Simulation summary

Crystal  Symmetry  Case  Functional  Result
tetragonal Bi2Pd9Pt  #123  -  HSE03  electronic density of states near the Fermi level (within about 0.4 eV) 0.614 states/eV per atom
MgRuGa  Amm2  (100) surface, 10.5 Å film  HISS  theoretical band gap 0.0 eV
Ru2NiCu  P2/m  -  DFT (PBEsol)  electronic density of states near the Fermi level (within about 0.4 eV) 1.266 states/eV per atom
monoclinic Zn4Au4Sr3Ba3As8  #12  -  DFT (PBEsol)  formation energy referenced to the P-3m1 phases of Ba3Au2Zn2As4 and Sr3Au2Zn2As4 6.418 meV atom⁻¹